r2SCAN run on cubic Cu3N, Na on the Cu site, sublattice concentration 1/24 finished: substitution energy = -0.22 eV
HSE06 run on InTiHf3 (Cmcm, no. 63), (110) surface, 8.1-Å-thick slab finished: calculated E_gap = 0.00 eV
PBEsol+SOC run on rock-salt SnSe (Fm-3m), (110) surface, 14.7 Å film finished: workfunction = 4.19 eV; vs expt.: SnSe (Pnma): work function = 3.9 eV
PBEsol run on MgSiO3 (Imm2), S substituting for O (site 1 of 4), 1 in 18 finished: substitution energy = 5.43 eV
r2SCAN run on NiCaPN (P4/nmm, no. 129), (100) surface, 5.4-Å-thick slab finished: density of states within about 0.2 eV of the Fermi energy = 0.331 states/eV per atom
PBEsol+SOC run on CoLa2SrBaTe2O12 (R3, no. 146) finished: net spin moment = 0.16 μB/atom
PBEsol run on Ni2Rh3Hf3B (P-62m, no. 189) finished: density of states within about 0.4 eV of the Fermi energy = 0.454 states/eV per atom
r²SCAN+SOC run on L11 CuPt, Ag on the Pt site, sublattice concentration 1/16 (remark: doubtful: it includes the strain energy of another functional's geometry) finished: substitution energy = 0.76 eV
PBEsol run on La3AgAl3Ge2 (P-62m) finished: density of states within about 0.2 eV of the Fermi energy = 0.469 states/eV per atom, G_H = 36.60 GPa, VRH-averaged elastic modulus E = 94.43 GPa, elastic stiffness coefficient c11 = 97.89 GPa, elastic stiffness coefficient c12 = 60.90 GPa, elastic stiffness coefficient c13 = 54.77 GPa
HSE06 run on ZnTiZr4 (Cmmm, no. 65) finished: density of states within about 0.2 eV of the Fermi energy = 0.843 states/eV per atom
r2SCAN run on La3CSb (Pm-3m, no. 221) finished: cell parameter a = 5.187 angstrom
LDA run on PdRhFe (P4/nmm, no. 129), (100) surface, 4.0-Å-thick slab (remark: doubtful: it includes the strain energy of another functional's geometry) finished: specific surface energy = 2.79 J m⁻²
r²SCAN+D3(BJ)-ATM run on MoTiZr3C5 (Cm, no. 8), neutral missing C atom (site 2 of 5), simulation box of 30 atoms finished: density of states within about 0.4 eV of the Fermi energy = 0.309 states/eV per atom
MACE-MPA-0 (machine-learned potential) run on Zn8S3Se4Te (Pm, no. 6), neutral interstitial Se, 32-atom host supercell, chemical potentials taken from the elemental phases finished: defect formation enthalpy ΔH_f = 2.18 eV
r2SCAN run on RhGeTe (Pbca), (100) surface, 9.5 Å film finished: electron affinity = 4.80 eV
MACE-MPA-0 (machine-learned potential) run on bromargyrite (AgBr), O on the Br site, sublattice concentration 1/16 finished: substitution energy = 1.02 eV